cubic La3LuO in Pm-3m by DFT-HSE06 -> c33 80.80 GPa, c44 39.09 GPa, Hill-averaged Poisson ratio 0.265, isotropic aggregate VP 3.610 km s⁻¹, polycrystalline transverse sound velocity 2.042 km s⁻¹, ΘD (elastic) 223.3 K